Ga DB backed by three N atoms near the interface of SiO₂ with the polar faces of GaN, 0.7 Å into the GaN from interface 1, the Ga face, (0001), of GaN against SiO2, total charge 0, reaction: among the atoms of Ga-F + H2O, a step that breaks Ga-O, Ga-F and O-H and forms Ga-O, Ga-O and F-H; RPBE (remark: one path at one site in one model; an end point may not be fully relaxed; may include a change elsewhere in the stack; the path dips below its end; not checked against measurements); final-state energy relative to the isolated neutral passivated site and gas-phase H₂O: 0.51 eV
Ta(CH₃OH)(CH₃O)₂N* dissociation into Ta(CH₃O)₂N* + CH₃OH* on the nitrogen-terminated (101̄1) surface of ε-TaN; harmonic transition-state theory on r²SCAN+rVV10//rev-vdW-DF2 (remark: the same calculation in rev-vdW-DF2 missed its lab check on barriers; the barrier may be too low, as DFT didn't follow the whole path); decadic logarithm of the forward rate coefficient in s⁻¹ at 200 °C: 9.6; decadic logarithm of the forward rate coefficient in s⁻¹ at 300 °C: 10.2; decadic logarithm of the forward rate coefficient in s⁻¹ at 400 °C: 10.6; lg(k_rev/s⁻¹) at 300 °C, site-normalised, unit coverages: 3.9
NiSi (Pnma), Sb migration by the vacancy mechanism, on Si's site, paired with a vacancy of Si, axes b < a < c; optB86b-vdW on r²SCAN geometries (remark: the same calculation in r2SCAN missed its lab check; an upper bound); activation energy of diffusion at a fixed vacancy concentration: 0.99 eV
reactant complex of the gas-phase abstraction Si(CH3)3(N(CH3)2) + O → Si(CH2)(CH3)2(N(CH3)2) + OH, in the S = 1 spin state; ωB97X-D3(BJ); distance between the C and H atoms whose bond is broken in the reaction: 1.10 Å; MBO of the C–H bond that breaks in the reaction: 0.92; r(O–H) for the bond made in the reaction: 2.74 Å; Mayer bond order for the oxygen–hydrogen bond established in the course of the reaction: 0.00